First-principles data

[a mean-field microkinetic model on r2SCAN+rVV10//rev-vdW-DF2 (worse than guessing on published processes)] thermal ALD of TiSi2 on Si-terminated C54-TiSi2(111) from Ti(CH3CH(CH3)O)4, then SiH3CH3, doses: 10 Pa for 2 s then 100 Pa for 10 s, with 5 s purges (remark: this model missed its lab check; the model has no sink for the precursor's carbon, so any that stays limits growth; saturation is unsure, as dense layers rebuild the surface; no growth of TiSi2, with solid SiC favoured; that may be false, as this functional puts deposition too far uphill): net growth per cycle of silicon at a deposition temperature of 300 °C = 0.00 atoms/nm², net growth per cycle of titanium at a deposition temperature of 300 °C = 0.00 atoms/nm², net growth per cycle of silicon at a deposition temperature of 400 °C = 0.00 atoms/nm², net growth per cycle of titanium at a deposition temperature of 400 °C = 0.00 atoms/nm²
[a mean-field microkinetic model on optB88-vdW//rev-vdW-DF2 (worse than guessing on published processes)] WCl6/SiH3CH3 thermal ALD of WSi2 (WCl6 dosed first) on Si-terminated t-WSi2(112) (t = tetragonal), doses: 10 Pa for 2 s then 100 Pa for 10 s, with 5 s purges (remark: this model missed its lab check; some by-products' volatility is assumed; saturation is unsure, as dense layers rebuild the surface; no growth of WSi2; that may be false, as this functional puts deposition too far uphill): net growth per cycle of silicon at a deposition temperature of 300 °C = 0.00 atoms/nm², net growth per cycle of tungsten at a deposition temperature of 300 °C = 0.00 atoms/nm²
[a mean-field microkinetic model on optB88-vdW//rev-vdW-DF2 (worse than guessing on published processes)] thermal ALD of TaSi2 on Si-terminated TaSi2(10-12) from TaCp(CO)4, then SiHCl3, then H2, doses: 10 Pa for 2 s then 100 Pa for 10 s then 100 Pa for 10 s, with 5 s purges (remark: this model missed its lab check; the model has no sink for the precursor's carbon, so any that stays limits growth; saturation is unsure, as dense layers rebuild the surface; no growth of TaSi2, with solid TaC favoured; that may be false, as this functional puts deposition too far uphill): net growth per cycle of silicon at a deposition temperature of 200 °C = 0.00 atoms/nm², net growth per cycle of tantalum at a deposition temperature of 200 °C = 0.00 atoms/nm², net growth per cycle of silicon at a deposition temperature of 300 °C = -0.16 atoms/nm², net growth per cycle of tantalum at a deposition temperature of 300 °C = -0.080 atoms/nm²